Within r²SCAN+rVV10, the band of the umbrella of CH3 bonded to N (mixed with the antisymmetric deformation of CH3 bonded to N; 7 modes per cell) at the reacting site after the step Hf-O-H* + Zr(NMe2)4 → Hf-O-Zr(NMe2)3* + HNMe2 (earlier: HfCl4 binds at O-H and loses Cl as HCl, then H2O replaces the grafted group's Cl with OH, releasing HCl (three times)) on α-cristobalite SiO2(101) with 4.9 single silanols per nm² (1.6 nm² cell) (remark: such values missed their lab check in r2SCAN+rVV10; the product may have lower forms) is found to have a lowest harmonic frequency in the band of 1418 cm^-1 and a highest harmonic frequency in the band of 1456 cm^-1.